Calculated properties

PBE run on BaClBr(1 0 0) slab (P4/nmm, no. 129), t_film = 12.3 Å finished: electron affinity = 2.51 eV